Simulation summary

compound; system; functional; remark; result
oxygen vacancy point defect in non-crystalline InGaZnO4; avg. of 5 O sites, NN = 2 In + 1 Ga + 1 Zn; HSE06; "a learned potential made the glass; probably too shallow; leaves out levels buried in the valence band; some of its traps are shallow in r2SCAN, and may ionise in a larger cell"; occupied Kohn-Sham defect level with respect to the conduction band edge, charge 0 -1.09 eV
O vacancy with one H inside, in amorphous InZnO (cation ratio In:Zn = 1:3); averaged over sites; DD-PBE0; "a learned potential made the glass; not checked against measurements; leaves out levels buried in the valence band, so may be too shallow; some of its traps are shallow in r2SCAN, and may ionise in a larger cell"; occupied Kohn-Sham defect level with respect to the conduction band edge, charge -1 -1.22 eV
an O vacancy in amorphous Ga2O3; mean over 24 sites with 3 Ga around the O site; HSE06; "a learned potential made the glass; probably too shallow; leaves out levels buried in the valence band"; occupied Kohn-Sham defect level with respect to the conduction band edge, charge 0 -2.51 eV
V_O in amorphous In-Ga-Zn-O (In:Ga:Zn = 10:1:1 at. ratio); averaged over sites; HSE06 (relaxed in HSE06); "a learned potential made the glass; probably too shallow; leaves out levels buried in the valence band, so may be too shallow; some of its traps are shallow in r2SCAN, and may ionise in a larger cell"; occupied Kohn-Sham defect level with respect to the conduction band edge, charge 0 -1.03 eV